Simulation summary

According to ωB97M-V//r2SCAN+rVV10, the reaction O-H* + HfCp(OMe)3 → O-Hf(C5H5)(OMe)2* + MeOH (HfCp(OMe)3 = (cyclopentadienyl)trimethoxohafnium) at a full inhibitor layer of acetic acid (bound by AcOH + OH* → C2H3O2* + H2O; 6.7 per nm²), less one molecule per cell, on amorphous HfO2 surface with an OH density of 6.7 nm⁻² (lateral cell area: 1.19 nm²) (remark: not checked against measurements; a spectator ligand has slipped on or left its metal; an unconfirmed saddle; one patch of a glass that a learned potential made; other bonds change too) has a ΔE‡ relative to the separated reactants of -0.49 eV, an Ea from the adsorbed state of 0.58 eV and a change in transition-state energy due to the inhibitor (inhibited − uninhibited, most favorable site on each) of 1.57 eV.
At the r2SCAN+rVV10 level, the reaction Ru(tmm)(CO)3 → Ru(tmm)(CO)2* + CO* (Ru(tmm)(CO)3 = tricarbonyl(trimethylenemethane)ruthenium) at a full inhibitor layer of imidazole (bound by imidazole → C3H3N2* + ½ H2; 3.9 per nm²) on clean (100)-oriented TiN surface (lateral cell area: 1.78 nm²) (remark: not checked against measurements; from a constrained structure, not a true saddle; the inhibitors move aside, over an unknown barrier) shows a ΔE‡ relative to the separated reactants of 1.28 eV and a change in transition-state energy due to the inhibitor (inhibited − uninhibited, most favorable site on each) of 2.05 eV.
According to optB88-vdW//r2SCAN+rVV10, the reaction [C2H5S]* + Hf(NMe2)4 → NMe2* + [C2H5S]Hf(NMe2)3 (Hf(NMe2)4 = tetrakis(dimethylamido)hafnium) at a full inhibitor layer of diethyl disulfide (bound by Et2S2 → 2 C2H5S*; 2.7 per nm²), less one molecule per cell, on bare tungsten(110) (lateral cell area: 1.48 nm²) (remark: not checked against measurements; an unconfirmed saddle) has a ΔE‡ relative to the separated reactants of -0.16 eV and an Ea from the adsorbed state of 0.97 eV.